{"formula": "SrFe2S4", "sg": "I422", "case": "(100) surface", "xc": "r²SCAN", "VBM depth below vacuum [eV]": 5.86}
{"formula": "Mg3Sb4S9", "sg": "C2/m", "xc": "HSE", "computed bandgap [eV]": 1.34}
{"formula": "CaMn2Co5", "sg": "P-3m1", "xc": "r²SCAN", "formation enthalpy [eV/atom]": -0.04}
{"formula": "Mg5CrAs4", "sg": "P-3m1", "xc": "r2SCAN+rVV10", "calculated density [g/cm³]": 3.83, "decomposition energy (negative if stable) [meV/atom]": 70, "cohesive energy [eV/atom]": 3.14, "DOS(E_F) [per eV per atom]": 0.12}